Simulation summary

## orthorhombic silver selenide (Pnma, No. 62), electron transport
HSE06 with spin–orbit coupling results
maximum S²σ/τ at room temperature: 3.8 ×10¹⁰ W/(m K² s)
maximum S²σ/τ at 600 K: 8.2 ×10¹⁰ W/(m K² s)
maximum S²σ/τ at 900 K: 13 ×10¹⁰ W/(m K² s)

## rhombohedral potassium hexafluorophosphate (R-3, No. 148), electron transport
HSE06 with spin–orbit coupling results
maximum S²σ/τ at room temperature: 3.2 ×10¹⁰ W/(m K² s)
maximum S²σ/τ at 600 K: 9.0 ×10¹⁰ W/(m K² s)
maximum S²σ/τ at 900 K: 16 ×10¹⁰ W/(m K² s)